Simulation summary

| crystal | system | functional | remark | result |
|---|---|---|---|---|
| non-crystalline In-Ga oxide of metal composition In:Ga = 1:5 | Ga atom (bonded to 4 O at 1.79 to 1.92 Å), no defects, quench #3 | LAK on r2SCAN geometries | such values missed their lab check; a learned potential made the glass | ⁷¹Ga quadrupolar coupling constant C_Q 14.4 MHz |
| a-InGaZnO (In:Ga:Zn = 3:2:1) | Ga atom (bonded to 4 O at 1.82 to 1.87 Å) (the higher in coupling of 2 such), no defects, quench #4 | r2SCAN with semicore states | such values missed their lab check; a learned potential made the glass | ⁷¹Ga quadrupolar coupling constant C_Q 18.3 MHz |
| a-InGaZnO (In:Ga:Zn = 2:1:3) | Ga atom (bonded to 4 O; 3.47 Å from the defect) at interstitial H (charge -1; as H on metal; nearest metals Zn at 1.7 Å, In at 1.9 Å, Zn at 2.9 Å, Zn at 3.4 Å and Ga at 3.5 Å) | r2SCAN meta-GGA | such values missed their lab check; a learned potential made the glass; usually not the lowest form at this charge; includes a lasting rearrangement of the glass | ⁷¹Ga quadrupolar coupling constant C_Q -8.6 MHz; η_Q 0.63 |
| non-crystalline Ga-Zn oxide of metal composition Ga:Zn = 2:1 | Ga atom (bonded to 6 O; to 4 O without the defect; 2.66 Å from the defect) at interstitial H (charge -1; as a hydroxyl; nearest metals Ga at 2.5 Å, Ga at 2.7 Å, Ga at 3.1 Å, Ga at 3.3 Å and Ga at 3.3 Å) | LAK on r2SCAN geometries | such values missed their lab check; a learned potential made the glass; metals trap two of the electrons; includes a lasting rearrangement of the glass | ⁷¹Ga quadrupolar coupling constant C_Q -21.5 MHz |
| a-Ga₂O₃ | Ga atom (bonded to 4 O; 3.27 Å from the defect) at an O vacancy holding one H (charge -1; as H on metal; the missing O was bonded to 3 Ga; nearest metals Ga at 1.7 Å, Ga at 1.9 Å, Ga at 2.1 Å, Ga at 3.1 Å and Ga at 3.3 Å) | HSE06 on r2SCAN geometries | such values missed their lab check; a learned potential made the glass; metals trap two of the electrons; includes a lasting rearrangement of the glass; the sign means little, as η is near 1 | ⁷¹Ga quadrupolar coupling constant C_Q 17.0 MHz |
| non-crystalline Ga-Zn oxide of metal composition Ga:Zn = 1:1 | Ga atom (with a share of the trapped electrons; neighbours O at 1.86, 1.87 and 1.89 Å; H at 1.53 Å; nearest metal Zn at 2.90 Å; 1.53 Å from the defect) at an O vacancy with one H 3.9 Å away (charge -1; as H on metal; the missing O was bonded to 3 Ga; the metals nearest to the vacant site are Ga at 1.3 Å, Ga at 1.5 Å, Zn at 1.8 Å, Zn at 3.2 Å and Zn at 3.3 Å) | LAK on r2SCAN geometries | such values missed their lab check; a learned potential made the glass; metals trap two of the electrons | ⁷¹Ga quadrupolar coupling constant C_Q -27.1 MHz; η_Q 0.37 |
| amorphous In-Ga-Zn oxide (In:Ga:Zn = 2:3:1) | Ga atom (bonded to 4 O and 1 H; to 4 O without the defect; 1.69 Å from the defect) at interstitial H (charge -1; as H on metal; nearest metals Zn at 1.6 Å, Ga at 1.7 Å, Ga at 3.2 Å, Ga at 3.5 Å and Zn at 3.6 Å) | r2SCAN meta-GGA | such values missed their lab check; a learned potential made the glass; usually not the lowest form at this charge | ⁷¹Ga quadrupolar coupling constant C_Q 16.8 MHz; η_Q 0.26 |
| a-InGaZnO (In:Ga:Zn = 1:4:1) | Ga atom (bonded to 4 O; 3.49 Å from the defect) at an O vacancy (charge 0; the missing O was bonded to 3 Ga; nearest metals Ga at 2.2 Å, Ga at 2.3 Å, Ga at 2.3 Å, Zn at 2.8 Å and Ga at 3.1 Å) | r2SCAN meta-GGA | such values missed their lab check; a learned potential made the glass; includes a lasting rearrangement of the glass | ⁷¹Ga quadrupolar coupling constant C_Q -19.8 MHz; η_Q 0.30 |
| non-crystalline In-Ga oxide of metal composition In:Ga = 1:2 | Ga atom (bonded to 5 O; 2.63 Å from the defect) at an O vacancy (charge 0; the missing O was bonded to 2 Ga; nearest metals Ga at 1.6 Å, Ga at 1.7 Å, Ga at 2.6 Å, In at 3.3 Å and In at 3.5 Å) | r2SCAN meta-GGA | such values missed their lab check; a learned potential made the glass | ⁷¹Ga quadrupolar coupling constant C_Q 17.1 MHz; η_Q 0.36 |
| non-crystalline In-Ga oxide of metal composition In:Ga = 1:1 | Ga atom (bonded to 5 O at 1.86 to 2.12 Å), no defects, quench #5 | LAK on r2SCAN geometries | such values missed their lab check; a learned potential made the glass | ⁷¹Ga quadrupolar coupling constant C_Q -17.0 MHz |
| non-crystalline In-Ga oxide of metal composition In:Ga = 3:1 | Ga atom (bonded to 4 O; to 6 O without the defect; 2.07 Å from the defect) at an O vacancy (charge +2; the missing O was bonded to 2 In and 1 Ga; nearest metals Ga at 2.1 Å, In at 2.5 Å, In at 2.7 Å, In at 3.1 Å and In at 3.2 Å) | r2SCAN meta-GGA | such values missed their lab check; a learned potential made the glass | ⁷¹Ga quadrupolar coupling constant C_Q 17.4 MHz; η_Q 0.72 |
| amorphous Ga-Zn oxide (Ga:Zn = 5:1) | Ga atom (neighbours O at 1.77, 1.85, 1.89 and 1.94 Å; nearest metal Ga at 2.79 Å; 2.57 Å from the defect) at an O vacancy (charge +2; the missing O was bonded to 3 Ga; nearest metals Ga at 1.6 Å, Ga at 2.2 Å, Ga at 2.6 Å, Ga at 3.3 Å and Ga at 3.4 Å) | r2SCAN meta-GGA | such values missed their lab check; a learned potential made the glass; includes a lasting rearrangement of the glass; the sign means little, as η is near 1 | ⁷¹Ga quadrupolar coupling constant C_Q 25.1 MHz; η_Q 0.93 |
| amorphous In-Ga-Zn oxide (In:Ga:Zn = 1:3:6) | Ga atom (bonded to 4 O; 3.26 Å from the defect) at an O vacancy (charge +2; the missing O was bonded to 2 Ga and 2 Zn; nearest metals Zn at 2.1 Å, Ga at 2.5 Å, Zn at 2.5 Å, Ga at 3.3 Å and Ga at 3.3 Å) | LAK on r2SCAN geometries | such values missed their lab check; a learned potential made the glass; includes a lasting rearrangement of the glass | ⁷¹Ga quadrupolar coupling constant C_Q 9.2 MHz |
| a-InGaZnO (In:Ga:Zn = 1:2:1) | Ga atom (bonded to 4 O; to 5 O without the defect; 2.07 Å from the defect) at an O vacancy with two H 2.2 and 4.7 Å away (charge +2; as one H on metal and a hydroxyl; the missing O was bonded to 2 In, 1 Ga and 1 Zn; the metals nearest to the vacant site are Zn at 2.0 Å, Ga at 2.1 Å, In at 2.5 Å, In at 2.9 Å and Ga at 3.2 Å) | HSE06 on r2SCAN geometries | such values missed their lab check; a learned potential made the glass | ⁷¹Ga quadrupolar coupling constant C_Q 14.1 MHz |
| non-crystalline In-Ga oxide of metal composition In:Ga = 2:1 | Ga atom (bonded to 5 O at 1.85 to 2.00 Å), no defects, quench #3 | LAK on r2SCAN geometries | such values missed their lab check; a learned potential made the glass | ⁷¹Ga quadrupolar coupling constant C_Q -16.5 MHz |
| amorphous Ga-Zn oxide (Ga:Zn = 1:2) | Ga atom (neighbours O at 1.84, 1.87 and 1.92 Å; H at 1.54 Å; nearest metal Ga at 3.06 Å; 1.54 Å from the defect) at an O vacancy holding two H (charge 0; as two H on metals; the missing O was bonded to 1 Ga and 3 Zn; nearest metals Zn at 2.0 Å, Ga at 2.2 Å, Zn at 2.3 Å, Zn at 2.3 Å and Ga at 3.3 Å) | r2SCAN meta-GGA | such values missed their lab check; a learned potential made the glass | ⁷¹Ga quadrupolar coupling constant C_Q -20.7 MHz; η_Q 0.68 |